Calculated properties

Crystal & Space group & System & Functional & Remark & Result \\
\hline
SrRuTeO6 & P312 & at p = 10 GPa & HSE06 & without LO-TO splitting & ω_max(Γ) 738 cm-1 \\
Ti2TaGe & Fm-3m & - & MS-B86bl & - & D(E) averaged from about 0.2 eV below to about 0.2 eV above EF 0.701 states/eV per atom; average band velocity magnitude at EF 3.546 10⁵ m/s \\
BaSr3Mg2As4 & Cm & +0.75% [001] uniaxial strain & r2SCAN & - & unit cell dimension a 16.66 Å; unit-cell parameter b 4.461 Å; cell parameter along the c axis 8.071 Å; volumetric mass density 4.144 g/cm³; mean distance to the closest neighbouring atom 2.870 Å; distance from barium to the closest atom in its first coordination shell 3.167 Å \\
Al3BN2P2 & P-4m2 & - & PET-OMAD-S+D3(BJ) (machine-learned potential) & - & G_VRH 72.13 GPa; VRH-averaged elastic modulus E 186.7 GPa; elastic tensor component C11 239.0 GPa; elastic tensor component C12 84.88 GPa; elastic tensor component C13 121.0 GPa; elastic tensor component C33 233.1 GPa \\
CaFe2HfO6 & R3 & - & PBEsol & not the ground state & D(E) averaged from about 0.4 eV below to about 0.4 eV above EF 0.485 states/eV per atom; degree of spin polarisation around EF -91.38 %; largest atomic spin magnetic moment 3.456 μ_B \\
AgBiSnS4 & Imma & - & PET-OMAD-S (machine-learned potential) & without LO-TO splitting & ω_max(Γ) 307 cm-1 \\
Ru4Al3Ge & Pmmm & - & r2SCAN & - & computed bandgap energy 0.00 eV \\
SrBi2HfO6 & R3 & at p = 4 GPa & PBEsol & - & total (electronic + ionic) dielectric constant 31.7 \\
HfZrIn & P4/nmm & - & PET-OMat-S (machine-learned potential) & - & average volume per atom 23.4 Å^3/atom \\
Ni2CuAl & P4/mmm & - & r2SCAN & - & basal-plane ρλ 23.61 10⁻¹⁶ Ω m²; ρλ along the c-axis 12.70 10⁻¹⁶ Ω m² \\
alpha-quartz SiO2 & P3221 & +1.5% uniaxial strain along [0001], other dimensions held & GAM & - & strain energy 0.480 meV atom⁻¹; axial stress under uniaxial loading (tensile positive) 1.600 GPa \\
Si3Ge2Sn & I-4m2 & -2.4% [001] uniaxial strain & PBEsol & - & strain energy 3.721 meV atom⁻¹; axial stress under uniaxial loading (tensile positive) -2.019 GPa \\